## BN [Fmm2], -1.2% biaxial strain in the (010) plane
GFN1-xTB (tight binding) results
strain-induced change in total energy: 9.274 meV/atom
direction-averaged in-plane stress σ_ip (positive for tension): -13.72 GPa

## Na2KSe3 [Amm2]
PBE results
remark: doubtful: the gap is so narrow that the bands may be inverted
effective mass of electrons: 0.34 m₀